Computed values

YSc2GaN4 in P4/mmm by DFT (PBE) => lowest q = 0 optical phonon frequency ν_opt (minus sign if imaginary) -165.2 1/cm
NaAs in P212121, at 3 GPa by DFT (PBEsol) => volume 21.8 Å³/atom
HgGaAl4Se8 in F-43m by DFT (PBE) => volume 23.7 Å³/atom
AlTaO4 in Cmc21 by DFT (r2SCAN) (remark: doubtful: it includes the strain energy of another functional's geometry) => ΔH_f -2.99 eV atom⁻¹
TiZr3O8 in C222 by DFT (PBEsol) (remark: doubtful: it includes the strain energy of another functional's geometry) => ΔH_f -3.41 eV atom⁻¹
MoTiSi2 in P-6m2 by PW91 => ΔH_f -0.34 eV atom⁻¹
SiV2MoO10, two-dimensional (2D) nanosheet, +3% uniaxial strain in its plane, at right angles to a shortest lattice vector, other dimensions held by DFT-LDA => conduction band minimum below the vacuum level 6.60 eV
CaZnO2 in P-4m2 by optB88-vdW => hole conductivity effective mass (directional harmonic mean) 3.140 m0
Ga4SeS3 in P3m1, +1.5% biaxial strain in the (0001) plane by PBE+D3(BJ) => calculated band gap E_g 1.05 eV
Ca3MnCr2O8 in P21 by PBE+U => volume 12.1 Å³/atom
GaS, two-dimensional (2D) nanosheet, +1.2% biaxial strain in its plane by PET-OMat-S (machine-learned potential) (remark: without LO-TO splitting) => highest phonon wavenumber at q = 0 (without LO–TO splitting) 336 1/cm
Ga2AlSb3 in I-4m2 by HSE06@PBE => calculated minimum direct band gap 0.722 eV
BaSr2O3 in P-3m1, -1% uniaxial strain along [0001] by DFT (PBEsol) => lowest q = 0 optical phonon frequency ν_opt (minus sign if imaginary) 67.77 1/cm
Hf2ZrO6 in P-3m1 by DFT (r2SCAN) => electron effective mass m* 1.13 m0
NbHfC2 in R-3m by SevenNet-l3i5 (machine-learned potential) => volume 11.9 Å³/atom
V3Sb7 in Im-3m by SevenNet-0 (machine-learned potential) => longitudinal acoustic velocity (polycrystalline average) 3.608 km s⁻¹, transverse sound velocity v_t of the polycrystalline aggregate 1.626 km s⁻¹, Debye temperature derived from elastic moduli 193.5 K